First-principles data

According to rSCAN, ordered CuIn0.5Ga0.5Se2 (C2, No. 5) (remark: doubtful: the gap is so narrow that the bands may be crossed or inverted) has a calculated band gap of 0.12 eV. According to PET-OMat-S (machine-learned potential), AuCa2Ge (Amm2, No. 38) has a lowest optical phonon at the zone centre (negative if imaginary) of 76.93 cm⁻¹. According to DFT (r2SCAN), a free-standing 2D crystal of CdF2 has an ionization energy of 9.14 eV. At the SevenNet-0 (machine-learned potential) level, NiCoSi4 (P4/mmm, No. 123) (-4.5% (001) biaxial strain, out-of-plane dimension fixed) (remark: without LO-TO splitting) shows a highest zone-center phonon frequency of 445 cm-1. At the DFT (r2SCAN) level, ZrSi3O8 (Fmm2, No. 42) (+3% (100) biaxial strain, out-of-plane dimension fixed) shows an energy relative to the unstrained cell of 24.68 meV/atom and a mean in-plane stress, positive in tension of 6.471 GPa. According to GFN1-xTB (tight binding), ordered Ge0.4Si0.6 (C2/m, No. 12) has a hole mass (harmonic mean over directions) of 0.204 m_e. In experiments on SnO2 (P42/mnm), the density is 6.99 g/cm³ and a = 4.74, c = 3.19 Å (rutile). According to DFT (PBEsol), rutile SnO2 (P42/mnm, No. 136) has a density of 6.851 g/cm³, a mean distance to the nearest neighbour of 2.066 Å, a lattice constant a of 4.769 Å, a lattice constant c of 3.212 Å and a shortest distance from Sn to another atom of 2.066 Å. At the DFT (PBE) level, defect chalcopyrite Al2CdTe4 (+1% uniaxial deformation along [100]) shows a volume of 33.8 Å³/atom.